hafnium zirconium titanium nitride (HfZrTi<sub>2</sub>N<sub>2</sub>) (Pm) by HSE06 -> theoretical band gap 0.00 eV